DFT results

Formula, Case, Theory, Remark, Effective coordination number (ECN) of antimony, Δr_max(Sb) from the ideal site [Å], Average bond length dav of Zn [Å], Length of the shortest bond to any zinc atom [Å], Effective coordination number (ECN) of zinc, Δr_max(Zn) from the ideal site [Å]
rutile TiO2 codoped with 1 Zn_Ti and 2 Sb_Ti per 16 f.u., "lowest-energy configuration found, zero stress, space group P1", r²SCAN+rVV10, not checked against measurements; the rutile cell can't hold a distortion that may lower it; its symmetry isn't settled, 6, 0.05, 2.045, 2.038, 6, 0.02